crystal; symmetry; case; method; result
Ge2Ni5S8Sb; P1, no. 1; closely spaced impurity pair; DFT (LDA); electronic DOS in a window of about ±0.4 eV centered on the Fermi energy 0.651 states/eV per atom
Fe5Sn; P-3m1, no. 164; neutral point defect Sn_Fe (next to 12 Fe and 2 Sn), supercell of 36 atoms; DFT-PBEsol; "electronic DOS in a window of about ±0.4 eV centered on the Fermi energy 0.768 states/eV per atom; spin polarization around the Fermi energy -19.09 %; total magnetization of the cell 63.53 μB; maximum local spin moment 2.477 μB"